Relaxed structures from a DFT study of GaSb (F-43m); in tension along [100]

They can include metastable forms, forms that only their symmetry keeps from distorting, and reference structures, such as a clean host or a free molecule. Many lattices were held, and may come from another functional.

The crystal (GaSb), relaxed in r2SCAN with its tensile strain held at 1% and its other strains free:
{"group": "I-4m2", "cell": {"a": 4.325, "c": 6.197}, "sites": [["Ga", "2a", 0, 0, 0], ["Sb", "2d", 0, 0.5, 0.75]]}

The crystal (GaSb), relaxed in r2SCAN with its tensile strain held at 2.5% and its other strains free:
{"group": "I-4m2", "cell": {"a": 4.307, "c": 6.289}, "sites": [["Ga", "2a", 0, 0, 0], ["Sb", "2d", 0, 0.5, 0.75]]}

The crystal (GaSb), relaxed in r2SCAN with its tensile strain held at 5% and its other strains free:
{"group": "I-4m2", "cell": {"a": 4.28, "c": 6.442}, "sites": [["Ga", "2a", 0, 0, 0], ["Sb", "2d", 0, 0.5, 0.75]]}

The crystal (GaSb), relaxed in r2SCAN with its tensile strain held at 7.5% and its other strains free:
{"group": "I-4m2", "cell": {"a": 4.257, "c": 6.595}, "sites": [["Ga", "2a", 0, 0, 0], ["Sb", "2d", 0, 0.5, 0.75]]}

The crystal (GaSb), relaxed in r2SCAN with its tensile strain held at 10% and its other strains free:
{"group": "I-4m2", "cell": {"a": 4.235, "c": 6.749}, "sites": [["Ga", "2a", 0, 0, 0], ["Sb", "2d", 0, 0.5, 0.75]]}

The crystal (GaSb), relaxed in r2SCAN with its tensile strain held at 12.5% and its other strains free:
{"group": "I-4m2", "cell": {"a": 4.217, "c": 6.902}, "sites": [["Ga", "2a", 0, 0, 0], ["Sb", "2d", 0, 0.5, 0.75]]}

The crystal (GaSb), relaxed in r2SCAN with its tensile strain held at 15% and its other strains free:
{"group": "I-4m2", "cell": {"a": 4.2, "c": 7.056}, "sites": [["Ga", "2a", 0, 0, 0], ["Sb", "2d", 0, 0.5, 0.75]]}

The crystal (GaSb), relaxed in r2SCAN with its tensile strain held at 17.5% and its other strains free:
{"group": "I-4m2", "cell": {"a": 4.185, "c": 7.209}, "sites": [["Ga", "2a", 0, 0, 0], ["Sb", "2d", 0, 0.5, 0.75]]}

The crystal (GaSb), relaxed in r2SCAN with its tensile strain held at 20% and its other strains free:
{"group": "I-4m2", "cell": {"a": 4.172, "c": 7.362}, "sites": [["Ga", "2a", 0, 0, 0], ["Sb", "2d", 0, 0.5, 0.75]]}

The crystal (GaSb), relaxed in r2SCAN with its tensile strain held at 22.5% and its other strains free:
{"group": "I-4m2", "cell": {"a": 4.153, "c": 7.516}, "sites": [["Ga", "2a", 0, 0, 0], ["Sb", "2d", 0, 0.5, 0.75]]}

The crystal (GaSb), relaxed in r2SCAN with its tensile strain held at 25% and its other strains free:
{"group": "I-4m2", "cell": {"a": 4.132, "c": 7.669}, "sites": [["Ga", "2a", 0, 0, 0], ["Sb", "2d", 0, 0.5, 0.75]]}

The crystal (GaSb), relaxed in r2SCAN with its tensile strain held at 30% and its other strains free:
{"group": "I-4m2", "cell": {"a": 4.086, "c": 7.976}, "sites": [["Ga", "2a", 0, 0, 0], ["Sb", "2d", 0, 0.5, 0.75]]}

The crystal (GaSb), relaxed in r2SCAN with its tensile strain held at 32.5% and its other strains free:
{"group": "I-4m2", "cell": {"a": 4.037, "c": 8.129}, "sites": [["Ga", "2a", 0, 0, 0], ["Sb", "2d", 0, 0.5, 0.75]]}

The crystal (GaSb), relaxed in r2SCAN with its tensile strain held at 27.5% and its other strains free:
{"group": "I-4m2", "cell": {"a": 4.112, "c": 7.822}, "sites": [["Ga", "2a", 0, 0, 0], ["Sb", "2d", 0, 0.5, 0.75]]}

The crystal (GaSb), relaxed in PBEsol with its tensile strain held at 1% and its other strains free:
{"group": "I-4m2", "cell": {"a": 4.309, "c": 6.174}, "sites": [["Ga", "2a", 0, 0, 0], ["Sb", "2d", 0, 0.5, 0.75]]}

The crystal (GaSb), relaxed in PBEsol with its tensile strain held at 2.5% and its other strains free:
{"group": "I-4m2", "cell": {"a": 4.29, "c": 6.266}, "sites": [["Ga", "2a", 0, 0, 0], ["Sb", "2d", 0, 0.5, 0.75]]}

The crystal (GaSb), relaxed in PBEsol with its tensile strain held at 5% and its other strains free:
{"group": "I-4m2", "cell": {"a": 4.26, "c": 6.418}, "sites": [["Ga", "2a", 0, 0, 0], ["Sb", "2d", 0, 0.5, 0.75]]}

The crystal (GaSb), relaxed in PBEsol with its tensile strain held at 7.5% and its other strains free:
{"group": "I-4m2", "cell": {"a": 4.235, "c": 6.571}, "sites": [["Ga", "2a", 0, 0, 0], ["Sb", "2d", 0, 0.5, 0.75]]}

The crystal (GaSb), relaxed in PBEsol with its tensile strain held at 10% and its other strains free:
{"group": "I-4m2", "cell": {"a": 4.212, "c": 6.724}, "sites": [["Ga", "2a", 0, 0, 0], ["Sb", "2d", 0, 0.5, 0.75]]}

The crystal (GaSb), relaxed in PBEsol with its tensile strain held at 12.5% and its other strains free:
{"group": "I-4m2", "cell": {"a": 4.19, "c": 6.877}, "sites": [["Ga", "2a", 0, 0, 0], ["Sb", "2d", 0, 0.5, 0.75]]}

The crystal (GaSb), relaxed in PBEsol with its tensile strain held at 15% and its other strains free:
{"group": "I-4m2", "cell": {"a": 4.171, "c": 7.03}, "sites": [["Ga", "2a", 0, 0, 0], ["Sb", "2d", 0, 0.5, 0.75]]}

The crystal (GaSb), relaxed in PBEsol with its tensile strain held at 17.5% and its other strains free:
{"group": "I-4m2", "cell": {"a": 4.152, "c": 7.182}, "sites": [["Ga", "2a", 0, 0, 0], ["Sb", "2d", 0, 0.5, 0.75]]}

The crystal (GaSb), relaxed in PBEsol with its tensile strain held at 20% and its other strains free:
{"group": "I-4m2", "cell": {"a": 4.129, "c": 7.335}, "sites": [["Ga", "2a", 0, 0, 0], ["Sb", "2d", 0, 0.5, 0.75]]}

The crystal (GaSb), relaxed in PBEsol with its tensile strain held at 22.5% and its other strains free:
{"group": "I-4m2", "cell": {"a": 4.104, "c": 7.488}, "sites": [["Ga", "2a", 0, 0, 0], ["Sb", "2d", 0, 0.5, 0.75]]}

The crystal (GaSb), relaxed in PBEsol with its tensile strain held at 27.5% and its other strains free:
{"group": "I-4m2", "cell": {"a": 4.043, "c": 7.794}, "sites": [["Ga", "2a", 0, 0, 0], ["Sb", "2d", 0, 0.5, 0.75]]}

The crystal (GaSb), relaxed in PBEsol with its tensile strain held at 30% and its other strains free:
{"group": "I-4m2", "cell": {"a": 3.981, "c": 7.946}, "sites": [["Ga", "2a", 0, 0, 0], ["Sb", "2d", 0, 0.5, 0.75]]}

The crystal (GaSb), relaxed in PBEsol with its tensile strain held at 25% and its other strains free:
{"group": "I-4m2", "cell": {"a": 4.078, "c": 7.641}, "sites": [["Ga", "2a", 0, 0, 0], ["Sb", "2d", 0, 0.5, 0.75]]}

The crystal (GaSb), relaxed in RPBE with its tensile strain held at 1% and its other strains free:
{"group": "I-4m2", "cell": {"a": 4.431, "c": 6.346}, "sites": [["Ga", "2a", 0, 0, 0], ["Sb", "2d", 0, 0.5, 0.75]]}

The crystal (GaSb), relaxed in RPBE with its tensile strain held at 2.5% and its other strains free:
{"group": "I-4m2", "cell": {"a": 4.414, "c": 6.44}, "sites": [["Ga", "2a", 0, 0, 0], ["Sb", "2d", 0, 0.5, 0.75]]}

The crystal (GaSb), relaxed in RPBE with its tensile strain held at 5% and its other strains free:
{"group": "I-4m2", "cell": {"a": 4.388, "c": 6.597}, "sites": [["Ga", "2a", 0, 0, 0], ["Sb", "2d", 0, 0.5, 0.75]]}

The crystal (GaSb), relaxed in RPBE with its tensile strain held at 7.5% and its other strains free:
{"group": "I-4m2", "cell": {"a": 4.365, "c": 6.754}, "sites": [["Ga", "2a", 0, 0, 0], ["Sb", "2d", 0, 0.5, 0.75]]}

The crystal (GaSb), relaxed in RPBE with its tensile strain held at 10% and its other strains free:
{"group": "I-4m2", "cell": {"a": 4.345, "c": 6.912}, "sites": [["Ga", "2a", 0, 0, 0], ["Sb", "2d", 0, 0.5, 0.75]]}

The crystal (GaSb), relaxed in RPBE with its tensile strain held at 12.5% and its other strains free:
{"group": "I-4m2", "cell": {"a": 4.327, "c": 7.069}, "sites": [["Ga", "2a", 0, 0, 0], ["Sb", "2d", 0, 0.5, 0.75]]}

The crystal (GaSb), relaxed in RPBE with its tensile strain held at 15% and its other strains free:
{"group": "I-4m2", "cell": {"a": 4.31, "c": 7.226}, "sites": [["Ga", "2a", 0, 0, 0], ["Sb", "2d", 0, 0.5, 0.75]]}

The crystal (GaSb), relaxed in RPBE with its tensile strain held at 17.5% and its other strains free:
{"group": "I-4m2", "cell": {"a": 4.296, "c": 7.383}, "sites": [["Ga", "2a", 0, 0, 0], ["Sb", "2d", 0, 0.5, 0.75]]}

The crystal (GaSb), relaxed in RPBE with its tensile strain held at 20% and its other strains free:
{"group": "I-4m2", "cell": {"a": 4.278, "c": 7.54}, "sites": [["Ga", "2a", 0, 0, 0], ["Sb", "2d", 0, 0.5, 0.75]]}

The crystal (GaSb), relaxed in RPBE with its tensile strain held at 22.5% and its other strains free:
{"group": "I-4m2", "cell": {"a": 4.258, "c": 7.697}, "sites": [["Ga", "2a", 0, 0, 0], ["Sb", "2d", 0, 0.5, 0.75]]}

The crystal (GaSb), relaxed in RPBE with its tensile strain held at 25% and its other strains free:
{"group": "I-4m2", "cell": {"a": 4.238, "c": 7.854}, "sites": [["Ga", "2a", 0, 0, 0], ["Sb", "2d", 0, 0.5, 0.75]]}

The crystal (GaSb), relaxed in RPBE with its tensile strain held at 30% and its other strains free:
{"group": "I-4m2", "cell": {"a": 4.186, "c": 8.168}, "sites": [["Ga", "2a", 0, 0, 0], ["Sb", "2d", 0, 0.5, 0.75]]}

The crystal (GaSb), relaxed in RPBE with its tensile strain held at 32.5% and its other strains free:
{"group": "I-4m2", "cell": {"a": 4.127, "c": 8.325}, "sites": [["Ga", "2a", 0, 0, 0], ["Sb", "2d", 0, 0.5, 0.75]]}

The crystal (GaSb), relaxed in RPBE with its tensile strain held at 27.5% and its other strains free:
{"group": "I-4m2", "cell": {"a": 4.216, "c": 8.011}, "sites": [["Ga", "2a", 0, 0, 0], ["Sb", "2d", 0, 0.5, 0.75]]}
